DFT results

reactant complex (RC) of the protolysis ReCl5(g) + N2H4(g) → Re(NH2NH)Cl4(g) + HCl(g), on the triplet surface / ωB97X-V / Re-Cl bond length (bond that breaks during the reaction) 2.27 Å / Re-Cl Mayer bond order (bond broken by the reaction) 1.08 / H-N bond length (bond that breaks during the reaction) 1.02 Å / H-N Mayer bond order (bond broken by the reaction) 0.94 / d(Re–N) for the bond formed by the reaction 2.23 Å / Mayer bond order of the Re–N bond formed in the reaction 0.57
gas-phase conversion of ReCl5 to Re(SiH3)Cl4 via silylation by Si2H6 with release of SiH3Cl / ωB97X-D3(BJ) / Re–Cl bond distance (reacting bond, first reactant) 2.29 Å / first-reactant Mayer bond order for the Re–Cl bond that undergoes reaction 1.04 / Hirshfeld charge of Re in the first reactant 0.46 e / length of the reacting Si–Si bond in the second reactant 2.33 Å / Mayer bond order of the reactive silicon–silicon bond in reactant 2 0.95 / reaction-site Si charge in the second reactant from Hirshfeld population analysis 0.2 e